Calculated properties

| compound | symmetry | case | functional | net spin on the atom (in its Voronoi cell) [electrons] |
|---|---|---|---|---|
| diamond cubic Si | Fd-3m | Zn on Si's site next to interstitial Fe, charge 0, spin 2, about Cs symmetry, nucleus: Si with 4 Si at 2.34 to 2.41 Å and 1 Fe at 2.48 Å, 2.48 Å from the atom with the most spin, mean of 2 alike | DD-PBE0 on HSE06 geometries | 0.057 |